Crystal & Space group & Case & Functional & Remark & Shortest Cr–P separation, defect charge +2 [Å] & Shortest Cr–P separation, defect charge +1 [Å] & Shortest Cr–P separation, defect charge 0 [Å] \\
\hline
ordered Ga$_{0.25}$Al$_{0.75}$P & P$\bar{4}$3m, no. 215 & Cr at an interstitial site (Cr$_{i}$), an ordered alloy & DD-RSH-CAM & this charge state isn't settled & 2.40 & 2.45 & 2.44 \\